Simulation summary

- hydroxylated monoclinic HfO2 (-111) facet with 2.3 terminal OH and 2.3 μ-OH groups per nm², surface O atom (bonded to 3 Hf, and to Hf of the adsorbate; 1.2 Å below the adsorbate-free surface's top heavy atom) beside the adsorbed product of the step O-H* + Hf(OtBu)4 → O-Hf(OtBu)3* + tBuOH, at a coverage of 0.76/nm²: r²SCAN+rVV10 (remark: the product may have lower forms) smallest bonded O–Hf distance 2.19 Å, largest bond length d(O–Hf) 2.32 Å, r(O_surf–Hf_ads) 2.16 Å